First-principles data

In3Sn (space group I4/mmm), 119Sn Mössbauer spectrum / r2SCAN / isomer shift (IS) at the Sn site relative to CaSnO$_{3}$ or SnO$_{2}$ 2.86 mm/s / Mössbauer quadrupole splitting of tin -0.16 mm/s / electric field gradient V$_{zz}$ at Sn 1.90 ×10²¹ V/m² / tin electric field gradient (EFG) asymmetry parameter 0.00
ZrSn$_{2}$ (space group Fddd), Mössbauer signal from 119Sn nuclei / r2SCAN / isomer shift (IS) at the Sn site relative to CaSnO$_{3}$ or SnO$_{2}$ 2.02 mm/s / Mössbauer quadrupole splitting of tin 1.36 mm/s / electric field gradient V$_{zz}$ at Sn -15.6 ×10²¹ V/m² / tin electric field gradient (EFG) asymmetry parameter 0.57